Relaxed structures from a DFT study of the As vacancy at the perfect screw dislocation in GaAs (F-43m)

They can include metastable forms and reference structures, such as a clean host or a free molecule. Learned potentials proposed many of the starting structures, and made any amorphous part.

The defect in the dipole's cell (As287Ga288, net moment 0.3 μB), relaxed in r2SCAN:
575
Lattice="21.2493 -19.6576 2.0034 20.655 19.6576 -2.0062 0 0 16.0337" pbc="T T T"
Ga 30.106 10.217 -0.97
As 13.824 9.387 -0.788
As 27.785 9.424 -0.765
Ga 13.83 6.925 -0.698
As 25.48 6.155 -0.567
Ga 16.145 10.194 -0.612
Ga 23.126 10.25 -0.569
As 16.14 12.648 -0.583
Ga 25.43 13.546 -0.593
As 18.511 6.126 -0.51
Ga 20.824 6.96 -0.489
As 20.81 9.416 -0.533
As 23.113 12.709 -0.507
Ga 18.453 13.477 -0.481
Ga 18.543 3.673 -0.361
As 18.429 15.931 -0.333
Ga 20.731 16.78 -0.296
Ga 33.692 0.317 0
Ga 40.727 0.4 0.03
As 20.657 19.23 -0.023
Ga 5.787 0.482 0.115
As 25.701 -3.657 0.378
Ga 14.116 -2.954 0.384
Ga 30.085 0.478 0.433
As 5.688 2.923 0.387
Ga 28.017 -2.808 0.45
Ga 35.978 3.62 0.46
Ga 8.002 3.702 0.619
As 11.848 -3.884 0.695
As 33.684 2.754 0.673
As 8.007 6.169 0.729
As 30.403 -6.921 0.815
Ga 11.806 -6.303 0.776
Ga 31.287 6.956 0.923
As 10.331 9.414 0.966
As 31.291 9.413 0.992
As 9.457 -6.981 1.121
Ga 10.326 6.953 1.053
Ga 32.709 -6.099 1.159
As 32.691 -3.624 1.221
As 28.943 6.251 1.231
Ga 12.661 10.192 1.187
As 12.726 2.793 1.327
Ga 28.952 3.831 1.318
Ga 26.623 10.255 1.285
As 15.01 6.111 1.357
Ga 24.314 6.981 1.446
As 17.317 9.386 1.412
As 24.301 9.439 1.417
As 26.618 12.723 1.36
Ga 14.974 13.453 1.417
Ga 7.036 -2.772 1.531
Ga 15.028 3.649 1.514
As 21.998 6.148 1.522
Ga 17.329 6.929 1.469
Ga 19.634 10.215 1.471
As 19.618 12.671 1.52
Ga 21.931 13.507 1.522
As 4.736 -3.649 1.588
Ga 35.017 -2.917 1.58
As 26.669 2.897 1.596
As 10.711 -0.567 1.663
As 19.717 2.851 1.679
Ga 22.025 3.691 1.664
As 21.892 15.961 1.682
Ga 12.944 0.375 1.918
Ga 26.619 0.427 1.917
As 34.931 -0.475 1.96
As 17.505 -0.447 2.022
As 24.347 -0.399 1.989
Ga 2.28 0.433 2.011
Ga 19.802 0.403 1.966
Ga 37.234 0.381 2.029
As 6.953 -0.335 2.1
As 20.008 -16.807 2.302
Ga 22.311 -15.954 2.313
As 22.196 -3.691 2.284
Ga 17.565 -2.9 2.274
Ga 24.501 -2.84 2.318
As 22.285 -13.499 2.449
As 19.919 -6.986 2.442
Ga 22.229 -6.143 2.441
As 15.264 -3.749 2.405
As 37.181 2.821 2.405
Ga 4.533 3.73 2.409
Ga 17.629 -12.738 2.502
Ga 24.595 -12.659 2.518
As 17.62 -10.281 2.549
As 24.592 -10.201 2.545
Ga 19.933 -9.442 2.495
Ga 15.275 -6.204 2.543
As 15.316 -13.576 2.608
As 26.908 -6.899 2.594
As 29.261 -3.613 2.589
Ga 10.608 -2.916 2.615
Ga 26.904 -9.353 2.672
As 9.174 3.015 2.721
Ga 12.964 -9.477 2.768
As 12.966 -7.027 2.778
Ga 29.239 -6.08 2.765
Ga 32.481 3.656 2.773
As 32.478 6.116 2.859
Ga 30.002 0.631 2.957
Ga 30.112 10.246 3.049
Ga 9.072 0.61 3.069
As 11.52 6.117 3.127
As 33.912 -7.017 3.159
Ga 8.287 -6.109 3.19
Ga 11.522 3.649 3.227
As 13.824 9.392 3.25
Ga 31.574 -2.892 3.29
As 30.132 3.035 3.285
Ga 13.837 6.931 3.326
Ga 27.782 7.01 3.287
As 27.784 9.463 3.276
As 8.311 -3.635 3.364
Ga 16.147 10.194 3.403
Ga 23.126 10.24 3.44
As 16.137 12.649 3.438
Ga 25.43 13.529 3.41
As 18.505 6.115 3.498
As 25.471 6.18 3.454
Ga 20.822 6.951 3.518
As 20.809 9.408 3.473
As 23.113 12.698 3.498
Ga 18.45 13.481 3.534
As 36.219 -3.752 3.559
As 16.218 2.822 3.582
Ga 18.535 3.659 3.649
Ga 25.493 3.725 3.578
Ga 38.517 -2.908 3.695
Ga 3.539 -2.844 3.653
As 23.188 2.884 3.694
As 18.418 15.937 3.69
Ga 20.72 16.784 3.724
As 27.901 -0.329 3.915
As 38.464 -0.457 3.967
As 3.381 -0.402 4
As 20.956 -0.424 3.998
Ga 16.268 0.38 3.968
Ga 23.233 0.435 3.97
Ga 40.751 0.399 4.016
As 20.631 19.234 4.012
As 13.939 -0.475 4.071
Ga 5.648 0.436 4.081
Ga 33.911 0.368 4.078
As 23.481 -16.774 4.293
Ga 18.832 -15.995 4.34
As 18.729 -3.724 4.291
Ga 21.029 -2.874 4.257
As 31.672 -0.563 4.278
Ga 18.757 -6.178 4.441
As 25.691 -3.637 4.381
Ga 14.075 -2.922 4.392
Ga 27.999 -2.769 4.445
As 5.708 2.906 4.398
As 18.805 -13.539 4.483
As 25.761 -13.473 4.528
Ga 21.116 -12.696 4.463
As 21.104 -10.239 4.501
Ga 23.418 -9.397 4.533
As 16.449 -7.018 4.532
As 23.407 -6.94 4.47
Ga 35.989 3.635 4.469
Ga 16.456 -9.473 4.571
Ga 25.721 -6.095 4.554
Ga 14.147 -12.757 4.656
Ga 28.073 -12.649 4.695
As 14.146 -10.306 4.722
As 28.072 -10.198 4.697
As 11.742 -3.661 4.683
As 33.689 2.784 4.663
Ga 7.995 3.836 4.68
As 30.405 -6.96 4.829
Ga 11.757 -6.147 4.779
As 7.985 6.259 4.753
Ga 30.397 -9.412 4.921
Ga 31.284 6.941 4.924
As 10.333 9.422 4.979
As 31.287 9.402 4.997
As 9.449 -6.947 5.142
Ga 10.33 6.965 5.061
Ga 32.759 -6.288 5.161
As 32.798 -3.876 5.213
Ga 12.657 10.203 5.236
As 28.962 6.169 5.253
Ga 26.611 10.267 5.316
As 12.72 2.742 5.368
Ga 28.962 3.709 5.367
As 15.008 6.087 5.374
As 17.32 9.378 5.421
As 24.294 9.438 5.435
As 26.602 12.724 5.384
Ga 14.969 13.449 5.441
Ga 7.057 -2.816 5.504
Ga 15.027 3.62 5.536
As 21.992 6.15 5.537
Ga 17.328 6.919 5.479
Ga 24.306 6.981 5.47
Ga 19.638 10.212 5.478
As 19.628 12.67 5.526
Ga 21.942 13.51 5.527
As 4.746 -3.67 5.587
Ga 35.063 -2.962 5.579
As 26.648 2.919 5.601
Ga 9.037 0.558 5.677
As 19.716 2.851 5.69
Ga 22.023 3.696 5.681
As 21.91 15.968 5.684
Ga 26.719 0.476 5.882
As 17.502 -0.454 5.976
As 35.133 -0.515 5.965
As 6.83 -0.393 6.03
As 24.42 -0.384 5.992
Ga 19.789 0.401 5.957
Ga 37.371 0.371 6.031
Ga 12.85 0.334 6.135
Ga 2.272 0.433 6.062
As 20.013 -16.81 6.306
Ga 22.313 -15.961 6.317
As 22.195 -3.684 6.295
Ga 17.558 -2.905 6.271
Ga 24.496 -2.829 6.326
As 15.258 -3.757 6.387
As 37.201 2.807 6.399
Ga 4.53 3.729 6.393
As 22.288 -13.506 6.456
Ga 17.632 -12.733 6.512
Ga 24.597 -12.662 6.527
Ga 19.934 -9.437 6.506
As 19.921 -6.981 6.456
Ga 15.273 -6.212 6.539
Ga 22.232 -6.139 6.452
As 15.32 -13.566 6.623
As 17.622 -10.276 6.563
As 24.586 -10.208 6.552
As 26.892 -6.927 6.594
As 29.212 -3.646 6.57
Ga 12.959 -9.482 6.743
Ga 26.903 -9.382 6.673
As 12.957 -7.026 6.727
As 9.169 2.875 6.655
Ga 29.211 -6.1 6.757
Ga 10.606 -3.015 6.83
As 31.65 -0.614 6.838
Ga 32.443 3.63 6.786
As 32.461 6.096 6.864
Ga 31.571 -3.036 7.108
As 10.695 -0.588 7.086
As 11.505 6.115 7.132
Ga 30.105 10.223 7.059
As 33.897 -7.002 7.243
Ga 8.266 -6.114 7.216
Ga 11.478 3.651 7.203
As 30.138 2.851 7.324
Ga 13.833 6.912 7.335
Ga 27.793 6.973 7.291
As 13.831 9.37 7.263
As 27.784 9.432 7.283
As 8.268 -3.655 7.407
Ga 16.152 10.185 7.412
As 16.147 12.639 7.447
Ga 25.431 13.547 7.43
As 18.512 6.125 7.51
As 25.474 6.166 7.468
Ga 20.825 6.959 7.533
As 20.811 9.416 7.486
Ga 23.127 10.251 7.454
As 23.114 12.71 7.512
Ga 18.458 13.473 7.54
As 36.196 -3.757 7.605
As 16.242 2.824 7.602
Ga 25.505 3.71 7.625
Ga 38.496 -2.915 7.724
Ga 3.56 -2.835 7.653
As 23.193 2.88 7.708
Ga 18.544 3.672 7.661
As 18.434 15.928 7.692
Ga 20.734 16.779 7.724
Ga 33.764 0.323 7.866
As 38.429 -0.467 8.04
As 3.485 -0.388 8.013
As 20.948 -0.418 8.004
As 27.767 -0.407 7.963
Ga 16.428 0.386 7.976
Ga 23.253 0.429 7.972
As 20.656 19.229 7.999
As 14.187 -0.5 8.06
Ga 40.716 0.397 8.06
Ga 5.788 0.482 8.134
Ga 29.996 0.511 8.21
As 23.474 -16.772 8.308
Ga 18.841 -15.992 8.345
As 18.718 -3.718 8.299
Ga 21.022 -2.869 8.268
Ga 18.747 -6.175 8.45
As 25.668 -3.663 8.379
Ga 14.118 -2.953 8.403
As 5.689 2.924 8.406
As 18.809 -13.54 8.489
As 25.763 -13.472 8.541
Ga 21.118 -12.699 8.468
As 21.104 -10.244 8.509
Ga 23.416 -9.404 8.542
As 16.436 -7.015 8.543
As 23.4 -6.951 8.479
Ga 27.978 -2.833 8.477
Ga 35.982 3.601 8.452
Ga 16.443 -9.474 8.58
Ga 25.712 -6.113 8.559
As 33.679 2.726 8.627
Ga 8.003 3.705 8.637
Ga 14.129 -12.753 8.664
Ga 28.068 -12.626 8.739
As 14.123 -10.288 8.73
As 28.071 -10.178 8.722
As 11.849 -3.883 8.714
As 8.008 6.173 8.747
As 30.388 -6.938 8.828
Ga 11.807 -6.301 8.797
Ga 30.401 -9.398 8.931
Ga 31.287 6.929 8.939
As 10.329 9.425 8.986
As 31.288 9.391 9.01
As 9.457 -6.977 9.144
Ga 10.326 6.961 9.073
Ga 32.686 -6.114 9.187
Ga 12.651 10.223 9.217
As 32.629 -3.634 9.273
As 12.726 2.793 9.347
As 28.97 6.149 9.268
Ga 26.621 10.26 9.32
Ga 29.022 3.693 9.382
As 15.013 6.106 9.385
As 17.321 9.384 9.435
As 24.299 9.441 9.442
As 26.617 12.726 9.387
Ga 14.97 13.465 9.432
Ga 7.038 -2.771 9.549
Ga 15.028 3.645 9.537
As 21.996 6.148 9.546
Ga 17.331 6.928 9.489
Ga 24.311 6.983 9.478
Ga 19.636 10.215 9.49
As 19.622 12.671 9.54
Ga 21.933 13.508 9.54
As 4.739 -3.648 9.607
Ga 34.973 -2.956 9.596
As 26.69 2.877 9.619
As 10.711 -0.566 9.681
As 19.718 2.849 9.702
Ga 22.025 3.691 9.694
As 21.897 15.962 9.7
Ga 12.944 0.375 9.937
As 34.824 -0.496 9.958
As 17.506 -0.45 10.045
As 24.396 -0.401 10.023
Ga 2.28 0.436 10.029
Ga 19.803 0.401 9.997
Ga 26.69 0.415 9.977
As 6.957 -0.333 10.117
Ga 37.191 0.364 10.052
As 20.006 -16.81 10.32
Ga 22.31 -15.956 10.332
As 22.194 -3.692 10.302
Ga 17.566 -2.904 10.294
Ga 24.5 -2.846 10.341
As 15.265 -3.753 10.424
As 37.163 2.808 10.415
Ga 4.536 3.736 10.427
As 22.283 -13.501 10.467
Ga 17.622 -12.748 10.516
Ga 24.594 -12.66 10.536
Ga 19.928 -9.447 10.512
As 19.916 -6.989 10.46
Ga 22.227 -6.146 10.46
As 15.308 -13.592 10.617
As 17.615 -10.289 10.566
As 24.59 -10.202 10.562
As 26.902 -6.896 10.605
Ga 15.273 -6.209 10.561
As 29.226 -3.605 10.559
Ga 10.608 -2.915 10.634
Ga 26.902 -9.35 10.687
As 9.175 3.02 10.738
Ga 32.45 3.586 10.745
Ga 12.96 -9.489 10.785
As 12.964 -7.036 10.797
Ga 29.229 -6.066 10.768
Ga 30.342 0.067 10.756
As 32.469 6.06 10.866
Ga 31.418 -2.4 11.102
Ga 9.075 0.613 11.086
As 11.519 6.125 11.144
Ga 30.112 10.231 11.065
As 33.895 -6.973 11.195
Ga 8.287 -6.108 11.212
Ga 11.522 3.654 11.245
As 30.225 2.644 11.263
Ga 13.834 6.942 11.343
Ga 27.805 6.963 11.299
As 13.822 9.408 11.265
As 27.791 9.429 11.291
As 8.312 -3.634 11.383
Ga 16.147 10.204 11.418
Ga 25.427 13.538 11.429
As 18.504 6.114 11.517
As 25.48 6.164 11.471
Ga 20.818 6.952 11.537
As 20.807 9.409 11.492
Ga 23.123 10.243 11.46
As 16.133 12.659 11.453
As 23.112 12.701 11.517
Ga 18.448 13.484 11.549
As 36.204 -3.742 11.577
As 16.218 2.817 11.601
Ga 25.514 3.705 11.602
Ga 38.508 -2.91 11.711
Ga 3.542 -2.839 11.67
As 23.202 2.875 11.714
Ga 18.532 3.658 11.668
As 18.418 15.939 11.702
Ga 20.721 16.787 11.737
As 28.062 -0.374 11.921
As 38.44 -0.458 11.986
As 3.386 -0.398 12.014
As 20.978 -0.426 12.02
Ga 16.264 0.376 11.987
Ga 23.267 0.424 12
Ga 40.737 0.4 12.029
As 20.633 19.237 12.018
As 13.935 -0.479 12.088
Ga 5.653 0.441 12.097
Ga 34.082 0.482 12.145
As 23.482 -16.771 12.312
As 18.733 -3.728 12.311
Ga 21.035 -2.877 12.28
Ga 18.824 -16.006 12.356
As 25.685 -3.653 12.399
Ga 14.073 -2.926 12.409
As 5.711 2.912 12.415
As 18.796 -13.548 12.499
As 25.766 -13.465 12.546
Ga 21.109 -12.702 12.48
As 21.1 -10.245 12.518
As 16.446 -7.028 12.55
As 23.404 -6.946 12.488
Ga 18.754 -6.184 12.459
Ga 27.99 -2.795 12.455
Ga 35.989 3.62 12.489
Ga 16.448 -9.486 12.587
Ga 23.414 -9.402 12.551
Ga 25.719 -6.104 12.573
Ga 14.134 -12.787 12.668
Ga 28.078 -12.633 12.712
As 14.138 -10.33 12.738
As 28.081 -10.177 12.713
As 11.741 -3.666 12.7
As 33.644 2.819 12.696
Ga 7.998 3.845 12.695
As 30.403 -6.907 12.834
Ga 11.755 -6.154 12.796
As 7.989 6.27 12.769
Ga 30.404 -9.37 12.934
Ga 31.281 6.907 12.932
As 10.332 9.447 12.989
As 31.287 9.375 13.008
Ga 32.712 -6.064 13.121
As 32.689 -3.597 13.11
Ga 10.332 6.984 13.075
As 9.449 -6.958 13.158
As 28.988 6.061 13.236
Ga 12.643 10.27 13.22
Ga 29.045 3.557 13.334
Ga 26.611 10.266 13.315
As 12.719 2.742 13.383
As 15.008 6.088 13.384
As 17.318 9.382 13.436
As 24.295 9.435 13.447
As 26.601 12.723 13.393
Ga 14.958 13.477 13.447
Ga 7.057 -2.813 13.521
As 21.991 6.148 13.549
Ga 17.326 6.923 13.494
Ga 24.307 6.975 13.478
Ga 19.635 10.215 13.494
As 19.625 12.673 13.541
Ga 21.938 13.513 13.543
As 4.745 -3.663 13.605
Ga 35.009 -2.934 13.573
As 26.688 2.882 13.606
Ga 15.025 3.62 13.55
Ga 9.038 0.561 13.693
As 19.716 2.849 13.703
Ga 22.024 3.693 13.69
As 21.908 15.97 13.699
Ga 26.832 0.441 13.896
As 17.501 -0.458 13.989
As 6.832 -0.39 14.046
As 24.491 -0.39 14.005
Ga 19.788 0.398 13.966
As 35.088 -0.511 14.064
Ga 2.274 0.436 14.072
Ga 37.35 0.371 14.052
Ga 12.847 0.333 14.151
As 20.005 -16.81 14.325
Ga 22.309 -15.961 14.334
As 22.208 -3.684 14.318
Ga 17.557 -2.908 14.287
As 15.257 -3.762 14.403
Ga 24.516 -2.834 14.353
As 37.189 2.808 14.429
Ga 4.531 3.732 14.408
As 22.288 -13.504 14.472
Ga 17.625 -12.742 14.53
Ga 24.599 -12.657 14.544
Ga 19.931 -9.442 14.524
As 19.922 -6.984 14.474
Ga 22.235 -6.141 14.471
As 15.307 -13.578 14.642
As 17.617 -10.283 14.58
As 24.593 -10.202 14.569
As 26.91 -6.909 14.614
Ga 15.27 -6.218 14.555
As 29.255 -3.601 14.582
Ga 26.911 -9.367 14.691
As 12.954 -7.037 14.742
As 9.17 2.878 14.669
Ga 12.955 -9.495 14.757
Ga 29.228 -6.055 14.779
Ga 10.604 -3.016 14.845
As 31.673 -0.378 14.904
Ga 32.391 3.637 14.9
As 32.459 6.102 14.89
Ga 31.587 -2.782 15.122
As 10.693 -0.588 15.102
As 11.504 6.12 15.142
As 33.871 -6.915 15.197
Ga 8.266 -6.116 15.229
Ga 11.478 3.655 15.216
Ga 27.797 6.963 15.249
As 8.267 -3.656 15.422
As 30.109 2.826 15.412
As 36.185 -3.732 15.595
As 16.241 2.824 15.615
Ga 25.512 3.697 15.616
Ga 38.491 -2.906 15.728
Ga 3.557 -2.832 15.67
As 23.194 2.877 15.71
As 38.445 -0.459 16.047
As 3.484 -0.386 16.026
As 20.949 -0.42 16.005
As 27.837 -0.385 16.026
Ga 16.426 0.385 15.987
Ga 23.256 0.425 15.954
As 14.185 -0.501 16.074
As 23.475 -16.769 16.322
As 18.719 -3.718 16.316
Ga 21.023 -2.87 16.281
Ga 18.832 -15.992 16.366
As 18.807 -13.539 16.507
Ga 21.117 -12.698 16.484
As 21.106 -10.243 16.525
As 23.409 -6.947 16.497
Ga 18.747 -6.175 16.466
As 25.765 -13.468 16.557
Ga 16.443 -9.473 16.598
Ga 23.419 -9.401 16.558
As 16.436 -7.015 16.559
Ga 25.723 -6.107 16.579
Ga 14.128 -12.753 16.69
As 14.123 -10.288 16.747
As 28.076 -10.171 16.74
Ga 28.071 -12.621 16.756
Ga 30.405 -9.384 16.95
